Simulation summary

At the r2SCAN with HSE06 band edges + a polaron self-interaction correction level, Zr_Al in zinc blende aluminum phosphide (remark: this method missed its lab check on levels) shows a zero phonon line (hole capture at charge 0) of 1.70 eV, a relaxation energy (hole capture at charge 0) of 0.13 eV and an emission width at 300 K (hole capture at charge 0) of 0.20 eV.